{"compound": "SnAu", "space_group": "P63/mmc, #194", "system": "at the lattice parameters of PtSn", "method": "GGA-PBE", "electronic density of states near the Fermi level (within about 0.2 eV) [states/eV per atom]": 0.312, "avg. Fermi velocity v_F [10⁵ m/s]": 11.30}
{"compound": "NiAl2", "space_group": "P21/m", "system": "+2.25% shear strain between [100] and [010]", "method": "r²SCAN", "electronic density of states near the Fermi level (within about 0.2 eV) [states/eV per atom]": 0.426}